First-principles data

Calculations on the reaction PH3(g) + H* → PH2* + H2(g) (exchange with a surface group; the two bonds swap partners) at a surface Si atom on H-passivated Si(110) (periodic surface cell, 1.25 nm²) with ωB97M-V//r2SCAN+rVV10 with a CCSD(T) cluster correction (remark: not checked against measurements) yield an activation barrier (from the adsorbed state) of 2.58 eV, a transition-state energy (relative to the separated reactants) of 2.41 eV, a reverse barrier (from the adsorbed products) of 2.59 eV and an overall barrier (largest rise from any state to a later one, desorption included) of 2.58 eV.
With HSE06-D3(BJ)//r2SCAN+rVV10, we obtain for the reaction O-H* + HfCp2Me2 → O-Hf(C5H5)2Me* + CH4 (HfCp2Me2 = bis(cyclopentadienyl)dimethylhafnium) on methylated a-SiO2 slab modeling SiOCH, bearing 2.8 Si-CH3 groups and 1.4 OH groups per nm² (simulation cell cross-section 1.45 nm²) (remark: r2SCAN+rVV10 missed its lab check on barriers; one patch of a glass that a learned potential made; the slab may have a lower form) an activation barrier (from the adsorbed state) of 0.47 eV and a transition-state energy (relative to the separated reactants) of -0.41 eV.
With HSE06-D3(BJ)//r2SCAN+rVV10, we obtain for the reaction N-AlEt2* + NH3 → N-AlEt(NH2)* + C2H6 (co-reactant's ligand exchange; following N-H* + AlEt3 → N-AlEt2* + C2H6; the grafted Al is bonded to one N and two NH2 of the surface) on (0001) surface of β-Si3N4 covered by 6.0 NH2 and 6.0 NH per nm² (periodic surface cell, 1.50 nm²) (remark: r2SCAN+rVV10 missed its lab check on barriers; a higher saddle may lie on the way; a lower path may exist) an activation barrier (from the adsorbed state) of 1.66 eV, a transition-state energy (relative to the separated reactants) of 1.32 eV and a reverse barrier (from the adsorbed products) of 2.52 eV.
With HSE06-D3(BJ)//r2SCAN+rVV10, we obtain for the reaction SiMe3(NMe2) → SiMe3* + NMe2* (with further changes of bonds; SiMe3(NMe2) = (dimethylamino)trimethylsilane) on amorphous HfO2 surface with an OH density of 6.7 nm⁻² (simulation cell cross-section 1.19 nm²) (remark: r2SCAN+rVV10 missed its lab check on barriers; one patch of a glass that a learned potential made) an activation barrier (from the adsorbed state) of 1.55 eV and a transition-state energy (relative to the separated reactants) of 0.28 eV.
Calculations on the ligand transfer F* + AlCl3 → Cl* + AlFCl2, which hands Cl to a top Zr atom (originally bonded to 5 F and 3 O) on fluorinated (-111)-oriented slab of monoclinic ZrO2 with 18.0 × 10¹⁴ fluorine atoms per cm² (1.33 nm^2 surface supercell) with r2SCAN+rVV10 (remark: this method missed its lab check on barriers; a higher saddle may lie on the way; the starting site has a lower form; the surface is metastable, as it has a lower form) yield an activation barrier (from the adsorbed state) of 0.70 eV, a transition-state energy (relative to the separated reactants) of -0.80 eV, a reverse barrier (from the adsorbed products) of 0.01 eV and an overall barrier (largest rise from any state to a later one, desorption included) of 1.67 eV.
Calculations on the reaction Br* + H* → HBr(g) (recombinative desorption) at the two atoms of one dimer (Si-Br and Ge-H) on otherwise H-covered Si(001)-2×1 (2.36 nm² cell) with r2SCAN+rVV10 (remark: this method missed its lab check on barriers; no saddle was found) yield an activation barrier of 2.77 eV.
Calculations on the reaction F* + H* → HF(g) (recombinative desorption) at an atom of a step's edge and a top atom bonded to it (C-F and Si-H) on H-precovered 4H-SiC(0001) surface with bilayer steps, bare only where the reaction needs open sites (periodic surface cell, 2.62 nm²) with rev-vdW-DF2//r2SCAN+rVV10 (remark: r2SCAN+rVV10 missed its lab check on barriers) yield an activation barrier of 2.99 eV and a reverse barrier (from the adsorbed products) of 2.20 eV.
With r2SCAN+rVV10, we obtain for the reaction Ru(dmbd)(CO)3 → Ru(CO)3* + dmbd* (Ru(dmbd)(CO)3 = tricarbonyl(2,3-dimethylbutadiene)ruthenium) at a full inhibitor layer of acetylacetone (enol) (bound by Hacac → C5H7O2* + ½ H2; 3.4 per nm²) on clean (100) surface of TiN (simulation cell cross-section 1.78 nm²) (remark: not checked against measurements; from a constrained structure, not a true saddle; its electronic state is in doubt) an activation barrier (from the adsorbed state) of 6.26 eV.